| crystal | symmetry | case | theory | transition level above valence band (+1/-1) [eV] | transition level below conduction band (+1/-1) [eV] |
|---|---|---|---|---|---|
| Ag3PS4 | Pmn21, No. 31 | Ag self-interstitial | DD-RSH-CAM | 2.06 | 0.61 |